DFT-HSE06 run on indium gallium oxide In₃GaO₆ (No. 146) finished: calculated band-gap energy = 2.7 eV